First-principles data

Formula, Space group, Method, Result
Ca5Ge2Te2, Cmce, r2SCAN+rVV10, "effective mass of holes in the c direction 2.5 m_0; m*_h,b 2.9 m_0; m*_h,a 14 m_0"
Li2Tl2PaSe4, C2/m, r2SCAN+rVV10, hole effective mass m_h* at 26° from the (001) normal 44 m_0
K4Tc2OCl10, I4/mmm, r2SCAN+rVV10, ab-plane hole mass 7.6 m_0; effective mass of holes in the c direction 2.6 m_0
K3PdHS2O6Cl2, Cmc21, r²SCAN, effective mass of holes in the c direction 6.0 m_0
Cs2KMg2F7, I4/mmm, r²SCAN, ab-plane hole mass 2.6 m_0; effective mass of holes in the c direction 15 m_0
Tl3YPu2Se6, C2/m, r2SCAN+rVV10, "m*_h,b 19 m_0; m_h* (5° from a*) 19 m_0"
V4Si4O13, P-1, r2SCAN+U, hole mass 18° off the a-axis 8.5 m_0; hole effective mass m_h* at 16° to the [1−10] axis 25 m_0
AgVP2O7, P21/c, r2SCAN+U, "m*_h,b 7.0 m_0; m_h* (15° from a*) 7.5 m_0; effective mass of holes at 15° to the c-axis 14 m_0"
Y2SiS5, P21/c, r²SCAN, "hole mass 17° off the a-axis 1.1 m_0; m*_h,b 2.2 m_0; hole effective mass m_h* at 17° from the (001) normal 5.2 m_0"
KPbInBr6, P-31c, r2SCAN+rVV10, ab-plane hole mass 6.3 m_0; effective mass of holes in the c direction 8.4 m_0
RbKCdCl4, I4mm, r2SCAN+rVV10, ab-plane hole mass 1.3 m_0; effective mass of holes in the c direction 16 m_0
CsIrO4, I41/a, r²SCAN, ab-plane hole mass 31 m_0
Ca4AsSe2Cl, I4/mmm, r2SCAN+rVV10, ab-plane hole mass 0.89 m_0; effective mass of holes in the c direction 0.62 m_0
TlGdSiSe4, P21, r2SCAN+rVV10, "effective mass of holes in the [10−1] direction 0.40 m_0; m*_h,b 2.4 m_0; hole effective mass m_h* at 18° to the [101] axis 2.9 m_0"
CsAgH2, I-42d, r²SCAN, ab-plane hole mass 2.2 m_0; effective mass of holes in the c direction 1.5 m_0
GdCu2ScO2Se2, P4mm, r²SCAN, ab-plane hole mass 0.60 m_0; effective mass of holes in the c direction 2.7 m_0